Simulation summary

[r²SCAN+rVV10] Ti8GaC4 (space group C2/m, No. 12), Ta-for-Ti substitution (site 2 of 2), substitution level 1/16: density of states within about 0.4 eV of the Fermi energy = 0.531 states/eV per atom
[DFT-r2SCAN] Sr2SnO4 (space group Cmce), V substituting for Sn, 1 in 4: cell spin magnetic moment = 1 μB, largest local spin magnetic moment μ_spin = 0.851 μB
[DFT-r2SCAN] YSI, Se-for-S substitution in a sheet, substitution level 1/12: CBM depth below vacuum = 3.70 eV
[DFT-r2SCAN] SnGeSi5C (space group I-4, No. 82): ρ = 3.833 g/cm3, mean distance to the closest neighbouring atom = 2.128 Å, cell parameter a = 5.367 Å, c-axis length = 10.34 Å, mean Ge–neighbor distance (4 nearest neighbors) = 2.394 Å, mean Sn–neighbor distance (4 nearest neighbors) = 2.592 Å
[r²SCAN+D3(BJ)] ZrS2I2 (space group P-1, No. 2): E_f = -1.31 eV atom⁻¹
[DFT-PBEsol] CsCl-type NpAs (space group Pm-3m), (110) surface, 14.6 Å film: work function Φ = 3.80 eV
[MACE-MPA-0 (machine-learned potential)] Mg2Cd3Te5 (space group I-4m2, No. 119): E_f = -0.65 eV atom⁻¹
[DFT-r2SCAN] Ni5Ge (space group C2/m, No. 12), (100) surface, 14.7 Å thin film: mean distance to the closest neighbouring atom = 2.420 Å, z_max − z_min of the slab's atomic positions = 13.40 Å, smallest interatomic separation = 2.361 Å